1. W2Mo5(101) surface (space group I4/mmm), 9.3 Å film: rVV10 work function 4.27 eV
2. YTi2Ru3(110) surface (space group P4/mmm), 4.4 Å film: BLYP work function 3.22 eV
3. TiNbAlN(11-20) surface (space group P-6m2), 4.5 Å film: GGA-PBEsol work function 3.67 eV
4. Ca6GaAl (space group I4/mmm), (100) surface, 13.1 Å film: vdW-DF3-opt1 work function 3.13 eV
5. Mg2YPd (space group Cmcm), (001) surface, 16.5 Å film: mBEEF work function 3.40 eV
6. Pt2Pd(110) surface (space group I4/mmm), 9.8 Å film: HSE work function 5.53 eV
7. In4PAs2Sb(100) surface (space group I-42m), 6.1 Å film: LDA (remark: doubtful) work function 5.02 eV
8. WCo3, (100)-cut slab, about 8 Å thick ({0001} on the underlying hexagonal axes), with Cu for the outermost Co: GGA-PBEsol work function 5.11 eV
9. Ag2SbS3(010) surface (space group Imm2), 11.8 Å film: r²SCAN (remark: doubtful) work function 5.47 eV
10. RhNiP (space group P-62m), (10-10) surface, 5.1 Å film: r2SCAN+rVV10 work function 4.97 eV
11. Y2Zr2N3 (space group C2/m), (001) surface, 5.5 Å film: r2SCAN+D3(BJ)-ATM+SOC work function 3.51 eV
12. Ba2Mg2ScBi4 (space group C2/m), (001) surface, 7.2 Å film: LDA work function 2.53 eV
13. W3RuIr2(101) surface (space group P4/mmm), 10.7 Å film: optB86b-vdW work function 4.78 eV
14. PdAg3, (100)-cut slab, about 12 Å thick ({0001} on the underlying hexagonal axes), with Au for the outermost Ag: MS1 work function 5.09 eV
15. Ti2WCu4Al(001) surface (space group P2_1/m), 11.3 Å film: HSE work function 3.54 eV
16. PtSSe, I_Se center (site 3 of 4) in a sheet, 1 in 12: BLYP (remark: doubtful) work function 4.35 eV